thermal ALD of Mo on Mo(110) from MoBr4, then CH3CH(CH3)OH, doses: 10 Pa for 2 s then 100 Pa for 10 s, with 5 s purges / a mean-field microkinetic model on optB88-vdW//rev-vdW-DF2 (worse than guessing on published processes) (remark: this model missed its lab check; no growth of Mo; that may be false, as this functional puts deposition too far uphill) / net areal density of Mo atoms added per cycle at 200 °C: 0.00 atoms/nm² / net areal density of Mo atoms added per cycle at 300 °C: 0.00 atoms/nm² / net areal density of Mo atoms added per cycle at 400 °C: 0.022 atoms/nm²